- B/P co-doped amorphous silica (3 B and 2 P per 14 Si, Si28B6P4O75 supercell), reaction B-O + H2O → B-OH + H-O of one molecule with one B-O bond, at one 1.36 Å bond picked for a low product, with the attacked B bonded to 3 O, and the leaving O to 1 B and 1 Si at an angle of 149° to the bond, in the product: r2SCAN+rVV10 (remark: the glass is a bond-switching model; other bonds change too) net charge on the attacked B by Bader partitioning 2.42 e, leaving O Bader charge -1.48 e, Bader effective charge of the O atom originating from the molecule -1.44 e, net atomic charge of the transferred H from Bader analysis 0.67 e
- amorphous SiBCN with 8% H (modelled as Si28B24N54C8H10), reaction B-C + H2 → B-H + H-C of one molecule with one B-C bond, at one 1.72 Å bond picked for a low transition state, with the attacked B bonded to 1 N and 2 C, and the leaving C to 4 B at angles of 87°, 109° and 119° to the bond, in the product: r2SCAN+rVV10 (remark: the glass is a bond-switching model) net charge on the attacked B by Bader partitioning 2.03 e, leaving C Bader charge -2.00 e, atoms-in-molecules (AIM) net charge of the molecule's attacking hydrogen -0.63 e, net atomic charge of the transferred H from Bader analysis 0.03 e